Calculations on BAs (boron arsenide) (F-43m) (in compression along [110], other stresses relaxed) with r2SCAN yield a transverse strain along [001] at 22% compressive strain of 2.3 %.